| Compound | Symmetry | Case | Theory | Result |
|---|---|---|---|---|
| GaSb$_3$Se$_4$Te$_2$ | R3m, no. 160 | +1.6% biaxial strain in the (0001) plane | optB88-vdW | density of states N(E) averaged over approximately E$_F$ ± 0.2 eV 0.100 states/eV per atom; strain energy per atom 3.162 meV atom⁻¹; mean in-plane stress (negative in compression) 1.044 GPa |
| NbZn$_2$Al$_3$ | P4/mmm, no. 123 | - | DFT-LDA | theoretical VBM–CBM gap 0.00 eV |